compound  case  method  remark  result
polar o-phase (Pca21) Hf0.5Zr0.5O2 (111) layer between two grounded Pt (111) contacts  6 cation planes thick, ordered alloy, fcc Pt strained to fit the film, abrupt single-domain model, polarization counted from cubic fluorite, with 1 O removed for each outermost cation at its top interface, polarized toward the top interface  PBEsol with a finer k-mesh on r²SCAN+rVV10 geometries  the same calculation in HSE06 missed its lab check; an electrode reconstructed; the film became polar in the plane at an interface  electron barrier Φ_e at the interface with negative bound polarization charge 1.91 eV; electron injection barrier at the electrode to which the polarization points 1.03 eV; Schottky barrier for holes Φ_Bp (P away from the contact) 2.07 eV; hole injection barrier at the electrode to which the polarization points 2.95 eV
a shorted capacitor of polar (Pca21) ZrO2 (001) between Au(111) electrodes  8 cation planes thick, fcc Au strained to fit the film, abrupt single-domain model, polarization counted from cubic fluorite  HSE06 band edges on the r²SCAN+rVV10 line-up  this method missed its lab check; an electrode reconstructed  electron barrier Φ_e at the interface with negative bound polarization charge 3.06 eV; electron injection barrier at the electrode to which the polarization points 3.26 eV; Schottky barrier for holes Φ_Bp (P away from the contact) 2.55 eV; hole injection barrier at the electrode to which the polarization points 2.35 eV
w-Al0.67Sc0.33N(0001) capacitor (Mo(110) electrodes, shorted, V = 0)  8 cation planes thick, ordered alloy with zigzag chains of the rarer cation, bcc Mo strained to fit the film, single domain, with Mg in place of all the outermost cations at its top interface, polarized toward the top interface  PBEsol with a finer k-mesh on r²SCAN+rVV10 geometries  the same calculation in HSE06 missed its lab check; an interface reacted  electron barrier Φ_e at the interface with negative bound polarization charge 0.59 eV; electron injection barrier at the electrode to which the polarization points 0.78 eV; Schottky barrier for holes Φ_Bp (P away from the contact) 2.11 eV; hole injection barrier at the electrode to which the polarization points 1.92 eV
shorted Hf0.5Zr0.5O2 FeCAP (Pca21 phase, (001) orientation) with RuAl(110) on both sides  8 cation planes thick, ordered, RuAl in the CsCl structure strained to the film, abrupt single-domain, cubic fluorite reference for P, 1/2 F excess per outermost cation at the top interface, P oriented away from the top interface  HSE06 band edges on the r²SCAN+rVV10 line-up  this method missed its lab check  electron barrier Φ_e at the interface with negative bound polarization charge 1.95 eV; electron injection barrier at the electrode to which the polarization points 2.14 eV; Schottky barrier for holes Φ_Bp (P away from the contact) 3.82 eV; hole injection barrier at the electrode to which the polarization points 3.63 eV
(001)-oriented m-Hf0.5Zr0.5O2 (P21/c) between two rhodium (110) electrodes shorted to each other  8 cation planes thick, ordered alloy, clamped to the polar phase's lattice, twofold axis a along the polar phase's long axis, fcc Rh strained to fit the film, abrupt single-domain model  LDA on r²SCAN+rVV10 geometries  the same calculation in HSE06 missed its lab check  electron injection barrier (average of top and bottom contacts) 1.17 eV; E_F − E_VBM (mean of both interfaces) 2.55 eV
w-Al0.67Sc0.33N(0001) capacitor (Pt(111) electrodes, shorted, V = 0)  film 8 cation layers thick, zigzag-chain ordering of the rarer cation, fcc Pt coherently strained to the film, abrupt monodomain model, full Ga substitution of the outermost cation plane at the top interface, P pointing toward the bottom interface  r²SCAN+rVV10  the same calculation in HSE06 missed its lab check  electron barrier Φ_e at the interface with negative bound polarization charge 1.63 eV; electron injection barrier at the electrode to which the polarization points 2.22 eV; Schottky barrier for holes Φ_Bp (P away from the contact) 1.72 eV; hole injection barrier at the electrode to which the polarization points 1.13 eV
shorted capacitor of tetragonal (P4mm) PbZr0.5Ti0.5O3 (001) between Ru(0001) electrodes  11 cation planes thick, ending in (Zr,Ti)O2, ordered alloy, hcp Ru strained to fit the film, abrupt single-domain model  PBEsol on r²SCAN+rVV10 geometries  the same calculation in HSE06 missed its lab check  electron barrier Φ_e at the interface with negative bound polarization charge 0.72 eV; electron injection barrier at the electrode to which the polarization points 0.48 eV; Schottky barrier for holes Φ_Bp (P away from the contact) 1.69 eV; hole injection barrier at the electrode to which the polarization points 1.93 eV
shorted FeCAP made of (001)-oriented Pca21 Hf0.5Zr0.5O2 and (111)-oriented, titanium-terminated TiN electrodes  8 cation planes thick, ordered alloy, at +1% biaxial strain, rock-salt TiN strained to fit the film, abrupt single-domain model, polarization counted from cubic fluorite  spin-polarized r²SCAN+rVV10 on geometries relaxed without spin  the same calculation in HSE06 missed its lab check  electron barrier Φ_e at the interface with negative bound polarization charge 0.76 eV; electron injection barrier at the electrode to which the polarization points 0.69 eV; Schottky barrier for holes Φ_Bp (P away from the contact) 3.85 eV; hole injection barrier at the electrode to which the polarization points 3.92 eV